DFT results

crystal, symmetry, theory, result
CaLa3Mg4, Pmmm, r2SCAN, elastic stiffness C11 41.4 GPa; elastic stiffness C12 25.6 GPa; elastic stiffness C13 27.4 GPa; elastic stiffness C22 68.6 GPa; elastic stiffness C23 0.4 GPa; elastic stiffness C33 68.1 GPa
Y3Mg3RhIrCu, P-6, r2SCAN, imaginary part of the interband dielectric function at 0.5 eV 89; imaginary part of the interband dielectric function at 0.75 eV 50; imaginary part of the interband dielectric function at 1 eV 40; imaginary part of the interband dielectric function at 1.25 eV 38; imaginary part of the interband dielectric function at 1.5 eV 24; imaginary part of the interband dielectric function at 2 eV 19